DFT results

* Cu (copper) (Fm-3m, No. 225), Ge impurity on the (100) surface, substitutional Ge on a step-edge Cu site of unreconstructed vicinal (9 -1 1), 11.4 Å wide terraces, one Ge every 7.6 Å along the [011] step direction: PBEsol (remark: converged only to about 0.04 eV) work function minus that of the bare surface 0.06 eV
* Co (cobalt metal) (Fm-3m, No. 225), Si impurity on the (111) surface, Si dopant occupying a surface Co lattice site in the middle of the terrace, one dopant per 7.3 Å step length, non-reconstructed (332) vicinal slab, 11.3 Å terraces, close-packed B-step with a triangular microfacet: PBEsol (remark: converged only to about 0.04 eV) work function minus that of the bare surface 0.00 eV
* Rh (Fm-3m), adsorbed atomic H on the (111) surface, unreconstructed, with the B step (close-packed, with a triangular microfacet), on the vicinal (332) surface with terraces 12.3 Å wide, one H per 8.0 Å of step, with H at the step, bonded to 2 Rh of the step's edge and 1 Rh of the step's foot: PBEsol (remark: converged only to about 0.04 eV) work function minus that of the bare surface 0.03 eV
* Ir (iridium) (Fm-3m, No. 225), Sn impurity on the (111) surface, vicinal (332) face without reconstruction, 12.5 Å terraces separated by close-packed B ledges (triangular microfacets), one Sn solute per 8.1 Å of ledge, incorporated in place of an edge Ir atom: PBEsol (remark: converged only to about 0.04 eV) work function minus that of the bare surface -0.16 eV
* Al (aluminium) (Fm-3m, No. 225), atomic oxygen adsorbed on the (111) surface, unreconstructed vicinal (332), close-packed B-type steps (triangular microfacet), terrace width 13.1 Å, one O per 8.5 Å of step length, O at a step site bound to 2 step-edge and 1 step-foot Al: PBEsol (remark: converged only to about 0.04 eV) work function minus that of the bare surface -0.06 eV